{"compound": "cubic CePd₂In", "space_group": "No. 225", "method": "optPBE-vdW", "magnetization M [μB per atom]": 0.17}
{"compound": "trigonal Ca₂MnI₆", "space_group": "No. 162", "system": "at 1 GPa", "method": "PBEsol+SOC", "magnetization M [μB per atom]": 0.56}
{"compound": "cubic Mo₃Fe", "space_group": "No. 223", "method": "LDA", "magnetization M [μB per atom]": 0.00}
{"compound": "monoclinic Ba₂Mo₃O₈", "space_group": "No. 12", "method": "optB88-vdW", "magnetization M [μB per atom]": 0.45}
{"compound": "cubic Ta₃NbCo₈Ga₄", "space_group": "No. 221", "system": "spins alternating (111) planes", "method": "PBEsol", "magnetization M [μB per atom]": 0.00}
{"compound": "Pt10CuNi", "space_group": "P2/m", "method": "PBEsol", "magnetization M [μB per atom]": 0.11}
{"compound": "beta-MnO2", "space_group": "P42/mnm", "system": "+0.75% biaxial strain in the (001) plane", "method": "LDA", "magnetization M [μB per atom]": 0.00}
{"compound": "rhombohedral Co₃Ti₂S₂", "space_group": "No. 166", "system": "on the lattice of Co3Sn2S2", "method": "r2SCAN", "magnetization M [μB per atom]": 0.14}
{"compound": "RuAgF6", "space_group": "P-31c", "system": "at 5 GPa", "method": "HSE06", "magnetization M [μB per atom]": 0.38}
{"compound": "rhombohedral MnAl₂TiO₆", "space_group": "No. 146", "method": "BLYP+U", "remark": "not the ground state", "magnetization M [μB per atom]": 0.50}
{"compound": "hexagonal NiCoPd₃Al", "space_group": "No. 187", "method": "LDA+SOC", "magnetization M [μB per atom]": 0.38}
{"compound": "tetragonal RhNi₂Sn", "space_group": "No. 123", "method": "TASK", "magnetization M [μB per atom]": 0.26}
{"compound": "tetragonal Fe₇Pt₂Pd₅", "space_group": "No. 123", "method": "LDA", "magnetization M [μB per atom]": 1.57}
{"compound": "cubic MoAu₃Te₄", "space_group": "No. 215", "system": "on the lattice of MoCu3Te4", "method": "HSE06", "magnetization M [μB per atom]": 0.13}
{"compound": "UAl3", "space_group": "Pm-3m", "system": "+2.25% uniaxial strain along [001], other dimensions held", "method": "TM", "remark": "not the ground state", "magnetization M [μB per atom]": 0.61}
{"compound": "cubic TiFe₄In", "space_group": "No. 216", "system": "+2.4% biaxial strain in the (111) plane, other dimensions held", "method": "r2SCAN", "remark": "doubtful", "magnetization M [μB per atom]": 1.36}